Relaxed structures from a DFT study of an O vacancy near the interface of amorphous Al2O3 on amorphous SiO2

They can include metastable forms and reference structures, such as a clean host or a free molecule. Learned potentials proposed many of the starting structures, and made any amorphous part.

A reaction's end (Al52H2O147Si35, charge +2), relaxed in r2SCAN:
236
Lattice="11 0 0 0 11 0 0 0 24.3453" pbc="T T T"
Al 2.394 8.409 0.034
Al 5.361 0.987 0.115
Al 2.532 2.896 0.085
O 2.864 6.365 0.169
Si 7.132 7.451 0.246
O 1.083 1.939 0.334
Si 8.911 5.189 0.354
O 4.199 8.706 0.403
O 4.101 2.164 0.488
Al 6.006 4.849 0.528
O 2.376 10.3 0.591
Al 0.867 0.206 0.728
Al 10.553 2.842 0.699
O 9.449 1.571 0.918
O 7.662 4.361 1.091
O 6.069 6.567 1.172
Al 9.881 7.753 1.182
O 8.122 8.298 1.274
Al 3.813 10.046 1.601
O 2.669 3.728 1.72
O 9.507 6.037 1.658
O 1.864 8.011 1.707
O 5.138 0.201 1.751
Al 2.392 6.327 1.893
O 5.455 4.114 2.032
Al 4.19 2.946 2.144
Al 8.495 1.226 2.272
O 10.952 3.585 2.278
O 0.623 10.855 2.499
O 10.526 8.473 2.599
O 7.53 10.807 2.711
Al 7.482 9.071 2.849
Al 7.111 4.098 2.9
Al 10.333 5.126 2.933
Al 5.435 6.777 2.89
Al 1.269 9.213 2.884
O 1.196 5.577 2.971
O 7.133 2.256 3.062
Al 1.537 3.69 3.102
O 5.902 8.421 3.079
O 3.69 6.439 3.153
O 3.088 9.878 3.2
Al 5.959 0.849 3.251
O 9.648 1.489 3.581
O 4.416 2.02 3.628
O 8.759 4.21 3.679
Al 0.268 0.955 3.833
O 1.609 2.046 3.886
O 6.397 5.595 3.9
O 8.443 8.398 4.218
O 10.091 6.19 4.326
Al 10.213 7.923 4.274
O 2.696 4.076 4.411
O 0.876 8.68 4.593
Al 2.925 5.766 4.71
Al 3.887 10.341 4.709
O 5.598 10.905 4.723
Al 8.92 2.566 4.808
Al 3.128 2.364 4.974
O 10.49 3.326 5.381
Al 9.217 5.027 5.372
O 0.029 0.171 5.493
O 2.895 0.543 5.574
O 3.532 8.84 5.626
O 8.258 1.125 5.678
Al 6.05 5.84 5.672
O 4.295 5.645 5.757
Al 7.701 8.207 5.823
O 8.097 3.701 5.986
Al 1.857 8.364 6.002
O 7.976 6.309 6.086
O 1.921 6.611 6.095
O 6.027 7.622 6.117
H 10.009 7.921 6.24
Al 6.624 0.228 6.279
Al 9.403 10.972 6.259
O 8.083 9.807 6.399
Al 1.48 0.197 6.563
O 3.468 2.989 6.671
O 10.255 5.405 6.808
Al 4.729 8.559 6.869
O 6.13 1.699 7.036
Al 10.926 3.806 6.988
H 7.921 5.979 7.023
O 6.026 4.679 7.067
Al 6.953 3.164 7.191
O 5.692 9.974 7.174
Al 4.269 4.556 7.265
O 1.587 9.571 7.363
O 1.264 1.509 7.708
O 1.473 4.194 7.672
Al 9.931 6.865 7.747
Al 1.815 5.91 7.817
O 9.855 0.085 7.987
Al 2.549 2.823 8.286
O 10.003 3.022 8.316
O 3.503 5.879 8.312
O 0.521 6.95 8.509
O 8.91 8.208 8.476
O 3.989 8.807 8.474
Al 10.762 1.466 8.698
O 8.635 5.783 8.682
Al 5.708 9.674 8.944
O 7.318 3.38 8.967
O 4.184 3.615 8.984
Al 2.438 9.432 9.024
Al 8.912 9.909 9.016
O 7.299 10.49 9.245
Al 8.913 4.09 9.32
Al 7.836 7.186 9.463
O 6.264 7.994 9.599
O 5.035 0.107 9.742
O 1.835 2.693 9.948
Al 5.778 3.659 9.851
O 2.444 10.879 10.007
O 1.768 5.431 10.191
Al 3.687 5.359 10.153
Al 0.741 6.883 10.319
O 1.917 8.245 10.298
O 10.926 0.97 10.351
O 5.563 5.301 10.394
Al 6.66 0.676 10.516
O 9.559 9.864 10.626
O 9.79 4.172 10.819
O 8.32 1.183 10.95
Al 1.678 1.224 10.963
O 5.907 2.4 11.097
O 7.782 6.733 11.134
O 4.006 6.912 11.11
O 10.291 7.227 11.133
Al 5.865 6.979 11.213
Al 4.078 10.811 11.182
Si 9.647 0.332 11.258
Al 1.504 3.939 11.312
Si 2.926 8.005 11.64
O 3.306 4.126 11.691
O 3.657 9.34 11.973
O 5.832 10.925 11.958
O 3.142 0.992 12.121
O 7.599 3.977 12.142
Si 9.063 7.051 12.155
O 0.965 2.329 12.274
Si 9.183 4.26 12.341
Si 6.44 2.984 12.589
O 0.855 4.926 12.612
O 1.912 7.329 12.68
O 10.182 0.521 12.768
O 6.045 7.796 12.764
O 9.265 5.712 13.026
O 8.614 8.248 13.128
Si 10.766 1.942 13.35
O 9.695 3.12 13.326
O 5.329 3.923 13.297
Si 3.717 4.046 13.292
Si 6.128 0.26 13.524
O 6.865 1.722 13.504
Si 1.596 5.97 13.568
Si 3.278 1.123 13.775
Si 7.113 8.424 13.798
O 3.168 2.712 14.047
O 3.052 5.336 14.017
O 6.959 10.036 14.109
O 4.691 0.494 14.224
O 2.141 0.25 14.492
O 0.644 6.429 14.758
O 0.119 1.727 14.894
O 7.062 7.732 15.251
Si 1.048 0.632 15.641
O 0.24 10.35 16.137
Si 10.962 6.521 16.212
O 9.79 5.421 16.442
O 10.312 7.987 16.45
O 1.798 1.3 16.875
Si 6.873 7.84 16.854
O 5.393 7.303 17.221
O 1.143 6.282 17.273
Si 10.674 9.335 17.266
O 7.095 9.412 17.316
O 8.131 1.182 17.63
O 7.789 6.711 17.564
O 1.74 3.745 17.67
Si 8.832 5.502 17.762
O 3.217 8.368 17.933
O 8.19 3.999 17.983
O 9.446 9.988 18.064
Si 7.957 10.582 18.1
Si 1.874 2.23 18.174
Si 1.876 5.244 18.249
O 3.424 5.72 18.276
Si 4.222 7.142 18.287
O 0.714 8.983 18.434
Si 8 2.508 18.624
O 3.31 2.004 18.89
O 9.751 6.043 18.992
Si 2.199 9.014 19.001
O 0.755 1.756 19.277
O 6.525 2.278 19.295
O 2.588 10.53 19.312
O 7.288 10.751 19.584
O 1.13 5.215 19.698
O 4.73 7.294 19.842
O 9.053 2.398 19.884
Si 3.336 0.79 19.963
Si 6.338 0.929 20.195
O 4.833 0.379 20.266
Si 10.686 5.704 20.267
O 2.329 8.121 20.352
Si 0.817 1.378 20.869
Si 3.659 7.516 21.04
O 9.761 4.669 21.087
O 2.409 1.247 21.246
Si 9.572 3.106 21.256
O 0.055 0.038 21.35
O 0.012 6.809 21.37
O 6.62 1.294 21.726
O 0.036 2.535 21.685
O 3.342 6.177 21.877
O 4.281 8.574 22.101
O 9.895 8.923 22.16
O 8.531 2.85 22.475
Si 0.014 7.828 22.594
Si 10.126 10.461 22.558
O 8.718 0.22 22.712
Si 7.744 1.488 22.852
O 1.501 8.359 22.935
O 2.466 4.08 23.229
Si 3.404 5.376 23.262
Si 5.033 9.153 23.363
O 5.04 10.725 23.373
O 6.484 8.443 23.547
O 4.936 4.928 23.582
O 7.98 6.262 23.86
O 10.502 7.257 24.035
O 10.796 10.415 24.028
O 10.04 4.25 24.149
O 6.93 1.646 24.256

A reaction's end (Al52H2O147Si35, charge +2), relaxed in r2SCAN:
236
Lattice="11 0 0 0 11 0 0 0 24.3453" pbc="T T T"
Al 1.884 9.148 0.017
Al 5.402 1.005 0.091
Al 2.507 2.826 0.055
O 0.942 2.024 0.196
Si 7.033 7.573 0.249
Si 8.767 5.287 0.304
O 3.817 8.956 0.278
O 4.163 2.202 0.414
O 3.053 6.11 0.368
Al 5.816 4.967 0.477
Al 10.533 2.943 0.752
O 2.217 10.765 0.818
O 7.482 4.453 0.93
Al 0.506 0.477 0.993
O 5.979 6.662 1.159
Al 9.84 7.806 1.173
O 9.739 1.431 1.253
O 8.071 8.399 1.26
O 9.394 6.104 1.611
O 1.727 8.244 1.61
Al 3.683 10.188 1.615
O 5.118 0.208 1.737
O 2.585 3.464 1.751
Al 2.366 6.587 1.864
O 5.323 4.185 1.969
Al 4.177 2.909 2.094
O 10.98 3.587 2.333
Al 8.499 1.324 2.494
O 10.454 8.597 2.591
Al 7.021 4.142 2.729
O 0.502 0.011 2.762
Al 10.274 5.149 2.829
O 1.175 5.645 2.778
Al 7.438 9.155 2.849
O 7.508 10.897 2.796
Al 5.404 6.847 2.903
O 7.002 2.305 2.966
Al 1.179 9.335 2.958
Al 1.591 3.871 3.125
O 5.869 8.491 3.099
Al 5.898 0.87 3.242
O 3.641 6.655 3.223
O 3.017 9.888 3.229
O 8.715 4.167 3.297
O 4.381 2.011 3.61
O 6.342 5.575 3.799
Al 0.178 1.194 4.022
O 9.468 1.641 3.967
O 1.519 2.293 4.115
O 10.153 6.311 4.142
O 8.387 8.579 4.221
Al 10.107 8.047 4.256
O 2.888 4.248 4.386
O 0.804 8.749 4.685
Al 3.858 10.265 4.723
O 5.528 10.903 4.739
Al 8.948 3.219 4.805
Al 3.15 5.911 4.815
Al 3.145 2.426 4.95
O 10.518 3.839 5.353
O 2.89 0.526 5.539
Al 6.463 5.541 5.61
Al 9.624 5.66 5.633
O 3.673 8.714 5.593
O 10.975 0.465 5.673
O 8.126 4.788 5.705
Al 7.854 8.492 5.943
O 4.526 6.011 5.961
Al 1.952 8.4 6
O 2.02 6.649 6.148
O 8.087 10.336 6.126
O 8.413 2.187 6.213
O 6.6 7.243 6.236
O 9.368 7.492 6.194
Al 9.29 0.612 6.339
Al 6.372 10.945 6.333
Al 1.509 0.263 6.583
O 3.483 2.984 6.63
O 5.983 4.173 6.715
Al 4.87 7.92 6.738
H 10.293 9.198 6.776
Al 0.052 3.905 7.013
O 5.944 9.405 7.049
O 10.614 5.581 7.07
O 6.119 1.353 7.229
Al 7.019 2.803 7.194
Al 4.333 4.507 7.257
H 10.784 9.415 7.276
O 1.755 9.644 7.338
O 1.607 4.197 7.696
O 1.326 1.532 7.769
Al 1.805 5.947 7.903
Al 9.945 7.004 7.9
O 9.719 0.355 8.08
Al 2.617 2.807 8.291
O 10.108 3.139 8.31
O 3.556 5.813 8.35
O 4.046 8.625 8.334
O 0.608 7.189 8.577
O 8.886 8.332 8.561
O 8.74 5.855 8.744
Al 10.828 1.584 8.774
O 7.374 3.393 8.883
O 4.27 3.521 8.928
Al 5.692 9.446 8.872
Al 2.573 9.39 8.984
Al 8.929 10.027 9.071
O 7.252 10.385 9.205
Al 8.96 4.158 9.289
Al 7.856 7.209 9.472
O 6.24 7.871 9.619
O 5.004 10.877 9.69
Al 5.834 3.617 9.808
O 1.852 2.689 9.949
O 2.471 10.834 10.013
Al 3.711 5.354 10.178
O 1.758 5.464 10.157
O 2.051 8.267 10.339
O 10.955 0.996 10.396
O 5.587 5.24 10.386
Al 0.807 6.976 10.375
Al 6.638 0.561 10.453
O 9.619 9.877 10.653
O 9.834 4.136 10.808
O 8.304 1.109 10.895
Al 1.72 1.207 10.97
O 5.934 2.325 11.016
O 7.819 6.722 11.141
O 4.054 6.87 11.167
Al 5.91 6.904 11.23
O 10.335 7.242 11.18
Al 4.079 10.736 11.178
Si 9.667 0.345 11.282
Al 1.491 3.942 11.284
O 3.306 4.124 11.647
Si 2.998 7.988 11.699
O 5.832 10.885 11.926
O 3.19 0.979 12.097
O 7.629 3.916 12.065
O 3.697 9.321 12.092
Si 9.091 7.035 12.171
O 1.003 2.322 12.285
Si 9.203 4.233 12.318
Si 6.472 2.917 12.512
O 0.874 4.91 12.603
O 1.922 7.298 12.671
O 10.172 0.545 12.796
O 6.065 7.745 12.762
O 9.267 5.677 13.017
O 5.358 3.867 13.205
Si 3.748 4.022 13.244
O 8.63 8.214 13.159
O 9.716 3.118 13.329
O 6.901 1.673 13.445
Si 10.801 1.953 13.362
Si 6.146 0.22 13.491
Si 1.628 5.936 13.565
Si 3.314 1.111 13.752
Si 7.118 8.375 13.803
O 3.202 2.701 14.018
O 3.101 5.315 13.977
O 6.958 9.991 14.091
O 4.725 0.487 14.208
O 2.172 0.245 14.461
O 0.693 6.367 14.773
O 0.174 1.748 14.903
O 7.022 7.654 15.236
Si 1.079 0.609 15.615
O 0.245 10.313 16.025
Si 10.991 6.458 16.22
O 9.804 5.37 16.428
O 10.371 7.936 16.44
Si 6.865 7.774 16.842
O 1.819 1.211 16.889
Si 10.712 9.323 17.192
O 7.1 9.362 17.223
O 1.149 6.198 17.296
O 5.41 7.231 17.278
O 7.817 6.671 17.541
O 8.101 1.151 17.589
O 1.724 3.652 17.729
Si 8.84 5.447 17.746
O 3.217 8.286 17.924
O 8.178 3.951 17.968
O 9.459 9.97 17.95
Si 7.96 10.529 18.002
Si 1.914 2.13 18.197
Si 1.885 5.163 18.275
O 3.434 5.627 18.265
Si 4.213 7.061 18.32
O 0.764 9.083 18.374
Si 8.043 2.456 18.617
O 3.373 1.934 18.875
O 9.759 5.974 18.98
Si 2.229 8.99 18.985
O 0.833 1.602 19.315
O 6.648 2.201 19.434
O 2.735 10.458 19.362
O 7.302 10.616 19.484
O 1.143 5.179 19.728
O 9.184 2.358 19.796
O 4.656 7.206 19.888
Si 3.431 0.756 19.991
Si 6.46 0.786 20.225
Si 10.688 5.662 20.264
O 2.255 8.067 20.316
O 4.921 0.395 20.356
Si 0.922 1.331 20.926
O 9.781 4.621 21.094
Si 3.578 7.511 21.073
Si 9.62 3.049 21.204
O 2.517 1.248 21.27
O 10.948 6.805 21.35
O 0.263 10.978 21.535
O 6.936 0.846 21.745
O 0.075 2.491 21.657
O 3.205 6.246 21.981
O 4.244 8.667 21.989
O 9.895 8.938 22.247
O 8.528 2.777 22.374
Si 0.007 7.785 22.594
Si 10.317 10.406 22.712
Si 7.884 1.393 22.894
O 1.484 8.382 22.888
O 9.076 0.331 23.084
O 2.478 4.031 23.211
Si 3.393 5.348 23.304
Si 4.817 9.268 23.331
O 4.913 10.845 23.304
O 4.974 4.935 23.383
O 6.269 8.588 23.663
O 7.927 6.443 23.82
O 10.524 7.246 24.055
O 9.86 4.247 24.186
O 0.057 10.185 24.202
O 7.03 1.564 24.262

A reaction's end (Al52H2O147Si35, charge +2), relaxed in r2SCAN:
236
Lattice="11 0 0 0 11 0 0 0 24.3453" pbc="T T T"
O 2.89 6.214 0.144
Si 7.112 7.356 0.146
Al 2.379 8.073 0.102
Al 5.242 0.968 0.198
Al 2.508 2.982 0.188
O 4.163 8.552 0.281
Si 8.937 5.111 0.417
O 1.138 1.937 0.527
Al 6.022 4.719 0.552
O 4.007 2.169 0.687
Al 0.988 0.163 0.786
Al 10.581 2.785 0.913
O 2.262 9.909 0.938
O 6.076 6.479 1.105
O 9.439 1.566 1.2
O 7.684 4.314 1.178
Al 9.838 7.712 1.165
O 8.063 8.264 1.174
O 2.629 4.005 1.724
O 9.546 6.002 1.693
O 5.082 0.091 1.776
O 1.8 7.618 1.756
Al 4.087 9.617 1.77
Al 2.388 5.904 1.931
O 5.441 4.117 2.105
Al 4.057 3.09 2.299
Al 8.455 1.264 2.529
O 10.945 3.572 2.475
O 10.513 8.559 2.51
O 0.621 10.84 2.545
Al 7.278 9.118 2.632
Al 1.394 9.152 2.592
O 5.596 8.514 2.657
O 7.447 10.84 2.733
Al 5.389 6.717 2.789
Al 7.119 4.099 2.989
O 7.059 2.264 3.138
Al 10.315 5.156 3.07
O 3.705 6.311 3.141
Al 5.855 0.866 3.238
O 1.224 5.5 3.345
O 3.103 9.653 3.261
O 4.381 1.973 3.642
Al 1.249 3.66 3.724
O 8.768 4.236 3.83
Al 0.272 0.84 3.895
O 9.581 1.388 3.945
O 6.434 5.69 3.863
O 8.179 8.421 3.964
O 1.589 1.935 4.09
Al 9.986 8.079 4.136
O 9.986 6.375 4.288
O 2.846 3.952 4.464
O 0.879 8.663 4.583
Al 2.927 5.705 4.718
Al 3.838 10.193 4.738
O 5.508 10.804 4.675
H 0.567 9.6 4.904
Al 3.208 2.247 5.045
Al 9.382 2.757 5.087
O 10.956 3.68 5.188
Al 9.069 5.408 5.452
O 0.196 10.837 5.45
O 2.979 0.443 5.651
O 4.361 5.674 5.729
Al 6.142 5.995 5.676
Al 7.705 8.311 5.687
O 3.483 8.767 5.727
H 9.731 8.503 5.808
O 7.904 6.554 6.033
O 5.962 7.809 6.005
O 7.972 10.119 6.044
Al 1.844 8.235 6.069
Al 6.438 0.071 6.207
O 8.518 3.85 6.209
O 1.936 6.526 6.178
Al 9.533 10.915 6.322
O 9.682 1.635 6.522
O 6.704 1.708 6.52
Al 1.579 0.093 6.654
O 3.618 2.888 6.713
O 10.295 5.66 6.771
Al 10.974 4.052 6.945
O 6.125 4.619 6.918
Al 4.676 8.506 6.981
Al 7.172 3.229 7.128
Al 4.37 4.564 7.203
O 5.604 9.99 7.263
O 1.566 9.449 7.424
O 1.594 4.22 7.565
O 1.284 1.477 7.657
Al 1.92 5.898 8.014
O 9.941 10.741 8.038
Al 9.89 6.734 8.065
Al 2.553 2.805 8.208
O 3.694 5.98 8.243
Al 10.559 1.489 8.3
O 10.201 3.264 8.381
O 8.828 8.146 8.466
O 3.946 8.837 8.585
O 0.525 6.895 8.674
O 7.373 3.305 8.931
O 8.66 5.703 8.863
O 4.303 3.713 8.959
Al 5.667 9.695 9.029
Al 2.354 9.336 9.135
Al 8.931 9.795 9.152
O 7.306 10.425 9.325
Al 8.971 4.032 9.398
Al 7.688 7.086 9.402
O 6.18 7.983 9.582
O 5.057 0.258 9.686
Al 5.87 3.693 9.836
O 2.01 2.716 9.896
O 1.958 5.378 9.919
Al 3.855 5.388 10.047
O 2.383 10.865 9.986
O 10.869 1.159 10.111
O 5.714 5.358 10.354
Al 6.686 0.732 10.505
Al 0.784 6.702 10.545
O 1.923 8.141 10.468
O 9.598 9.985 10.725
Al 1.592 1.282 10.827
O 8.324 1.331 10.841
O 9.783 4.208 10.916
Si 9.688 0.527 11.127
O 5.937 2.488 11.129
O 7.767 6.869 11.131
O 10.282 7.356 11.093
Al 4.046 10.925 11.088
Al 1.653 4.007 11.169
O 4.042 6.841 11.187
Al 5.887 7.028 11.269
O 3.376 4.154 11.68
Si 3.054 8.032 11.708
O 3.878 9.352 11.732
O 5.846 0.006 11.922
O 3.031 0.976 12.089
O 1.045 5.521 12.128
Si 9.065 7.188 12.118
O 0.979 2.573 12.168
O 7.596 4.051 12.282
Si 9.166 4.379 12.411
O 10.257 0.764 12.62
Si 6.433 3.031 12.643
O 6.037 7.821 12.823
O 9.286 5.858 13.008
O 2.242 7.62 13.033
O 8.609 8.361 13.117
Si 10.835 2.129 13.298
Si 3.697 4.019 13.289
O 9.817 3.348 13.437
O 5.306 3.936 13.371
Si 6.117 0.294 13.499
O 6.865 1.751 13.527
Si 1.67 6.169 13.523
Si 3.234 1.091 13.735
Si 7.124 8.475 13.82
O 3.131 2.679 14.013
O 2.93 5.253 14.004
O 6.927 10.079 14.123
O 4.662 0.496 14.162
O 2.135 0.197 14.481
O 0.56 6.354 14.646
O 0.209 1.79 14.812
O 7.116 7.761 15.259
Si 1.036 0.64 15.601
Si 10.919 6.506 16.134
O 0.158 10.403 16.095
O 9.73 5.436 16.401
O 10.324 7.996 16.357
O 1.782 1.291 16.847
Si 6.856 7.844 16.852
O 1.111 6.249 17.177
O 5.37 7.277 17.152
Si 10.647 9.337 17.21
O 7.039 9.417 17.322
O 8.131 1.177 17.645
O 7.767 6.725 17.583
O 1.664 3.73 17.66
Si 8.796 5.495 17.743
O 8.147 3.993 17.947
O 3.183 8.32 17.87
O 9.405 9.942 18.026
Si 7.93 10.574 18.096
Si 1.821 2.216 18.154
Si 1.832 5.24 18.198
O 3.391 5.682 18.188
Si 4.196 7.1 18.217
O 0.7 8.976 18.366
Si 7.97 2.514 18.624
O 3.245 1.996 18.893
Si 2.182 8.977 18.949
O 9.721 5.993 18.98
O 0.683 1.736 19.231
O 2.599 10.489 19.239
O 6.491 2.267 19.277
O 7.253 10.74 19.575
O 1.119 5.279 19.666
O 4.71 7.237 19.768
Si 3.283 0.757 19.941
O 9.007 2.458 19.898
Si 6.302 0.92 20.183
O 4.789 0.397 20.27
Si 10.668 5.728 20.263
O 2.317 8.078 20.301
Si 0.728 1.345 20.82
Si 3.667 7.495 20.985
O 9.801 4.686 21.141
O 10.882 0.033 21.226
O 2.311 1.153 21.206
Si 9.541 3.125 21.285
O 10.943 6.897 21.316
O 6.618 1.26 21.706
O 10.996 2.506 21.677
O 3.422 6.168 21.876
O 4.301 8.626 21.955
O 9.873 8.966 22.296
O 8.48 2.874 22.495
Si -0.001 7.834 22.612
Si 10.101 10.532 22.57
O 8.69 0.266 22.856
Si 7.67 1.515 22.882
O 1.51 8.276 22.98
O 2.536 3.981 23.164
Si 3.472 5.284 23.218
Si 4.995 9.109 23.29
O 5.006 10.681 23.436
O 6.438 8.34 23.451
O 4.994 4.814 23.563
O 8.023 6.155 23.858
O 10.957 10.623 23.922
O 10.485 7.208 24.032
O 6.78 1.715 24.235
O 10.078 4.143 24.278

A reaction's end (Al52H2O147Si35, charge +2), relaxed in r2SCAN:
236
Lattice="11 0 0 0 11 0 0 0 24.3453" pbc="T T T"
O 2.96 6.264 0.118
Al 2.413 8.047 0.072
Al 5.317 1.082 0.205
Al 2.577 3.017 0.2
Si 7.107 7.443 0.274
O 4.13 8.699 0.341
Si 8.896 5.131 0.437
O 1.161 2.005 0.51
Al 5.996 4.851 0.676
Al 0.777 0.264 0.825
O 4.043 2.201 0.767
Al 10.624 2.844 0.913
O 2.137 10.08 0.859
Al 9.921 7.673 1.009
O 9.6 1.517 1.241
O 7.655 4.372 1.237
O 8.173 8.287 1.233
O 6.078 6.633 1.302
Al 3.78 10.062 1.5
O 5.17 0.106 1.739
O 2.683 4.108 1.662
O 9.6 6.016 1.667
O 1.918 7.67 1.745
Al 2.511 5.968 1.954
O 5.438 4.131 2.168
O 10.647 8.552 2.268
Al 8.524 1.265 2.53
Al 4.006 3.18 2.462
O 0.021 3.639 2.456
Al 1.445 9.186 2.622
O 0.599 10.856 2.59
O 7.53 10.828 2.732
Al 7.73 9.12 2.801
Al 7.125 4.05 3.041
O 7.101 2.234 3.122
Al 10.338 5.166 3.06
Al 5.563 6.7 3.069
O 3.199 9.747 3.138
Al 5.893 0.833 3.241
O 3.819 6.383 3.199
O 1.347 5.523 3.418
O 6.414 8.204 3.583
O 4.401 1.895 3.652
Al 1.258 3.653 3.764
O 8.829 4.255 3.785
Al 10.373 8.057 3.924
Al 0.26 0.768 4
O 9.6 1.426 3.962
O 6.444 5.469 4.028
O 1.552 1.931 4.155
O 8.791 8.738 4.168
O 2.982 3.877 4.271
O 10.056 6.406 4.265
O 0.99 8.59 4.405
Al 2.937 5.682 4.698
Al 3.846 10.196 4.695
O 5.526 10.782 4.674
Al 3.211 2.178 5.045
Al 9.377 2.791 5.09
O 10.963 3.706 5.209
Al 7.387 8.307 5.341
Al 9.042 5.462 5.398
O 0.09 10.828 5.521
O 2.939 0.398 5.632
O 4.334 5.538 5.745
O 3.481 8.761 5.653
Al 6.124 5.909 5.806
O 7.886 6.658 5.856
Al 1.815 8.259 5.927
O 7.893 10.056 6.047
O 8.431 3.899 6.134
Al 6.395 0.051 6.246
O 1.942 6.547 6.182
O 5.858 7.671 6.19
H 10.186 8.105 6.339
Al 9.432 10.951 6.296
O 6.645 1.698 6.534
O 9.554 1.676 6.542
Al 1.503 0.052 6.621
O 3.549 2.866 6.697
O 10.215 5.683 6.771
H 10.521 8.598 6.794
Al 10.947 4.098 6.961
Al 4.57 8.492 7.005
Al 7.175 3.2 7.141
O 6.11 4.601 7.053
Al 4.332 4.512 7.246
O 5.505 9.98 7.258
O 1.553 9.41 7.388
O 1.228 1.453 7.637
O 1.571 4.234 7.56
Al 1.914 5.919 8.002
O 9.857 10.743 8.016
Al 9.845 6.713 8.123
Al 2.482 2.775 8.194
Al 10.503 1.484 8.282
O 3.68 5.96 8.257
O 10.168 3.279 8.368
O 8.8 8.117 8.538
O 3.889 8.811 8.614
O 0.49 6.854 8.691
O 7.366 3.251 8.947
O 8.591 5.674 8.865
O 4.261 3.671 8.963
Al 5.614 9.676 9.026
Al 2.29 9.316 9.121
Al 8.868 9.787 9.143
O 7.248 10.428 9.298
Al 8.938 4.015 9.416
Al 7.63 7.072 9.419
O 6.137 7.986 9.629
O 5.003 0.245 9.678
Al 5.842 3.674 9.82
O 1.954 2.698 9.884
O 1.937 5.359 9.926
O 2.32 10.841 9.983
O 10.811 1.154 10.095
Al 3.824 5.368 10.056
O 5.681 5.337 10.351
Al 6.636 0.723 10.493
O 1.884 8.121 10.466
Al 0.757 6.672 10.553
O 9.551 9.972 10.711
Al 1.538 1.264 10.816
O 8.274 1.31 10.851
O 9.766 4.196 10.924
Si 9.64 0.511 11.119
O 5.897 2.475 11.121
O 7.73 6.832 11.145
O 10.252 7.321 11.096
Al 3.996 10.906 11.075
Al 1.622 3.986 11.165
O 4.01 6.82 11.199
Al 5.85 7.016 11.286
O 3.344 4.127 11.678
Si 3.02 8.018 11.699
O 3.841 9.338 11.732
O 5.809 10.988 11.911
O 2.994 0.967 12.074
O 1.018 5.497 12.133
Si 9.033 7.162 12.119
O 0.943 2.55 12.165
O 7.571 4.029 12.27
Si 9.139 4.361 12.417
O 10.225 0.741 12.608
Si 6.401 3.015 12.631
O 6.009 7.804 12.842
O 9.254 5.837 13.02
O 2.215 7.607 13.028
O 8.587 8.35 13.104
Si 10.8 2.102 13.294
Si 3.67 4 13.285
O 9.784 3.322 13.441
O 5.279 3.923 13.365
Si 6.084 0.278 13.485
O 6.83 1.736 13.518
Si 1.652 6.154 13.515
Si 3.204 1.073 13.718
Si 7.108 8.469 13.816
O 3.103 2.659 14.009
O 2.908 5.237 14.002
O 6.904 10.071 14.113
O 4.63 0.476 14.151
O 2.103 0.174 14.457
O 0.544 6.36 14.635
O 0.17 1.755 14.81
O 7.135 7.768 15.262
Si 1.029 0.627 15.593
Si 10.928 6.507 16.127
O 0.179 10.392 16.139
O 9.741 5.432 16.377
O 10.329 7.991 16.383
O 1.808 1.304 16.806
Si 6.879 7.852 16.851
O 5.39 7.294 17.149
O 1.138 6.251 17.152
Si 10.664 9.322 17.244
O 7.065 9.42 17.334
O 8.152 1.17 17.635
O 1.706 3.74 17.612
O 7.785 6.727 17.581
Si 8.8 5.483 17.71
O 8.131 3.989 17.89
O 3.194 8.316 17.876
Si 1.849 2.227 18.112
O 9.428 9.937 18.065
Si 7.956 10.575 18.108
Si 1.873 5.243 18.164
O 3.429 5.692 18.187
Si 4.225 7.113 18.218
O 0.71 8.939 18.402
Si 7.983 2.521 18.59
O 3.272 2.015 18.858
O 9.737 5.942 18.951
Si 2.205 8.99 18.952
O 0.709 1.752 19.191
O 2.601 10.52 19.166
O 6.51 2.275 19.257
O 1.161 5.267 19.631
O 7.284 10.76 19.59
O 9.041 2.51 19.846
O 4.757 7.274 19.764
Si 3.3 0.767 19.892
O 4.802 0.379 20.216
Si 6.306 0.934 20.164
Si 10.713 5.726 20.215
O 2.393 8.156 20.34
Si 0.751 1.336 20.774
Si 3.738 7.538 20.996
O 10.908 0.013 21.164
O 2.332 1.148 21.162
Si 9.582 3.146 21.244
O 9.885 4.706 21.155
O 10.999 6.96 21.188
O 0.014 2.485 21.644
O 6.564 1.306 21.698
O 3.479 6.198 21.863
O 4.387 8.633 22.01
O 9.883 8.957 22.273
O 8.497 2.889 22.426
Si 0.02 7.823 22.532
Si 10.097 10.535 22.498
O 8.672 0.267 22.717
Si 7.688 1.537 22.814
O 1.503 8.288 22.985
O 2.669 3.988 23.151
Si 3.553 5.323 23.21
Si 5.002 9.205 23.349
O 4.924 10.785 23.474
O 5.089 4.949 23.607
O 6.448 8.474 23.616
O 7.947 6.212 23.947
O 10.479 7.073 23.881
O 10.889 10.666 23.876
O 6.884 1.723 24.22
O 9.992 4.128 24.27
